Calculated properties

r²SCAN predicts that Ru₂VGa (Fm3̄m, cubic) has a mean Bader charge on ruthenium atoms of -0.80 e, a mean Bader charge on vanadium atoms of 1.22 e and a mean Bader charge on gallium atoms of 0.38 e.

r2SCAN+rVV10 gives Ba₈Sb₅Cl (I4̄, tetragonal) a mean Bader charge on barium atoms of 1.27 e, a mean Bader charge on antimony atoms of -1.86 e and a mean Bader charge on chlorine atoms of -0.91 e.

r2SCAN+U gives RaCo₂(AsO₄)₂ (R3̄, rhombohedral) a mean Bader charge on radium atoms of 1.73 e, a mean Bader charge on cobalt atoms of 1.45 e, a mean Bader charge on arsenic atoms of 2.77 e and a mean Bader charge on oxygen atoms of -1.27 e.

r²SCAN gives CuAu₅Ge (C2/c, monoclinic) a mean Bader charge on copper atoms of 0.33 e, a mean Bader charge on gold atoms of -0.16 e and a mean Bader charge on germanium atoms of 0.49 e.

r2SCAN+rVV10 gives Sr₃LaAs₃ (P2₁3, cubic) a mean Bader charge on strontium atoms of 1.38 e, a mean Bader charge on lanthanum atoms of 1.58 e and a mean Bader charge on arsenic atoms of -1.91 e.

r2SCAN+rVV10 predicts that Sc13Os3Br16 (Pnnm) has a mean Bader charge on scandium atoms of 1.59 e, a mean Bader charge on osmium atoms of -2.85 e and a mean Bader charge on bromine atoms of -0.76 e.

r²SCAN predicts that VRuIrGa (F4̄3m, cubic) has a mean Bader charge on vanadium atoms of 1.26 e, a mean Bader charge on ruthenium atoms of -0.57 e, a mean Bader charge on iridium atoms of -1.30 e and a mean Bader charge on gallium atoms of 0.60 e.

r²SCAN predicts that Ti₅FeCo₄ (P4/mmm, tetragonal) has a mean Bader charge on titanium atoms of 1.31 e, a mean Bader charge on iron atoms of -1.29 e and a mean Bader charge on cobalt atoms of -1.31 e.

r²SCAN predicts that PdAl (R-3) has a mean Bader charge on palladium atoms of -1.83 e and a mean Bader charge on aluminum atoms of 1.83 e.

r²SCAN predicts that Mn₄GeSe₈ (R3̄m, rhombohedral) has a mean Bader charge on manganese atoms of 1.17 e, a mean Bader charge on germanium atoms of 0.84 e and a mean Bader charge on selenium atoms of -0.69 e.

r2SCAN+rVV10 predicts that Sc₂Br₃Cl (C2/m, monoclinic) has a mean Bader charge on scandium atoms of 1.54 e, a mean Bader charge on bromine atoms of -0.77 e and a mean Bader charge on chlorine atoms of -0.79 e.

r²SCAN gives Nb2W3Mo3 (Immm) a mean Bader charge on niobium atoms of 0.69 e, a mean Bader charge on tungsten atoms of -0.38 e and a mean Bader charge on molybdenum atoms of -0.07 e.

r2SCAN+rVV10 predicts that C26H29NO6 (P1) has a mean Bader charge on carbon atoms of 0.18 e, a mean Bader charge on hydrogen atoms of 0.13 e, a mean Bader charge on oxygen atoms of -1.22 e and a mean Bader charge on nitrogen atoms of -1.10 e.

r2SCAN+rVV10 predicts that LaSnBi (Cmcm) has a mean Bader charge on lanthanum atoms of 1.43 e, a mean Bader charge on tin atoms of -0.89 e and a mean Bader charge on bismuth atoms of -0.54 e.

r²SCAN gives Au2InAl3 (P-4m2) a mean Bader charge on gold atoms of -2.88 e, a mean Bader charge on indium atoms of 0.50 e and a mean Bader charge on aluminum atoms of 1.75 e.

r²SCAN gives Ca₃Ni₇Al₂ (R3̄m, rhombohedral) a mean Bader charge on calcium atoms of 1.29 e, a mean Bader charge on nickel atoms of -1.00 e and a mean Bader charge on aluminum atoms of 1.58 e.

r2SCAN+rVV10 gives In₂SiTe (I4̄2d, tetragonal) a mean Bader charge on indium atoms of 0.55 e, a mean Bader charge on silicon atoms of -0.41 e and a mean Bader charge on tellurium atoms of -0.68 e.

r²SCAN gives YMnNiC2 (I-4m2) a mean Bader charge on yttrium atoms of 1.77 e, a mean Bader charge on manganese atoms of 0.75 e, a mean Bader charge on nickel atoms of 0.23 e and a mean Bader charge on carbon atoms of -1.37 e.

r²SCAN predicts that Ti₆Zn₅In (Immm, orthorhombic) has a mean Bader charge on titanium atoms of 0.98 e, a mean Bader charge on zinc atoms of -0.98 e and a mean Bader charge on indium atoms of -0.96 e.

r2SCAN+rVV10 gives C₇H₁₄Br₂O₃ (Pmn2₁, orthorhombic) a mean Bader charge on carbon atoms of 0.40 e, a mean Bader charge on hydrogen atoms of 0.05 e, a mean Bader charge on oxygen atoms of -1.13 e and a mean Bader charge on bromine atoms of -0.10 e.

r²SCAN predicts that Ba₄Sr₄Ca₃ (C2/m, monoclinic) has a mean Bader charge on barium atoms of 0.40 e, a mean Bader charge on strontium atoms of 0.11 e and a mean Bader charge on calcium atoms of -0.69 e.

r²SCAN predicts that Er2ZrS5 (Pnma) has a mean Bader charge on erbium atoms of 1.98 e, a mean Bader charge on zirconium atoms of 2.18 e and a mean Bader charge on sulfur atoms of -1.23 e.

r²SCAN predicts that Y3RhPt2 (Cmmm) has a mean Bader charge on yttrium atoms of 1.71 e, a mean Bader charge on rhodium atoms of -1.58 e and a mean Bader charge on platinum atoms of -1.77 e.

r2SCAN+rVV10 predicts that (C₄H₆O₂N₂)(C₄H₄O₄) (P1̄, triclinic) has a mean Bader charge on carbon atoms of 0.89 e, a mean Bader charge on hydrogen atoms of 0.30 e, a mean Bader charge on oxygen atoms of -1.24 e and a mean Bader charge on nitrogen atoms of -1.34 e.